DFT (PBEsol) predicts that Hf4CN2 (space group I4/mmm) has a lattice parameter a of 4.509 Å, a lattice parameter c of 9.165 Å, a volumetric mass density of 13.44 g/cm3 and an average nearest-neighbor distance of 2.227 Å.

rev-vdW-DF2 gives BN (space group P-6m2) (at 1.5 GPa) a lattice parameter a of 2.509 Å, a lattice parameter c of 6.295 Å, a volumetric mass density of 2.402 g/cm3, an average nearest-neighbor distance of 1.449 Å, a shortest N nearest-neighbour distance of 1.449 Å and a longest N bond length in the first coordination shell of 1.449 Å. In experiments on BN (cubic, F-43m) at ambient pressure, the density is 3.49 g/cm³ (polycrystal, compact pressed at 2440 C, no residual graphitic BN, water immersion). In experiments on BN (α-BN, graphite type, P-6m2) at ambient pressure, a = 2.504, c = 6.674 Å.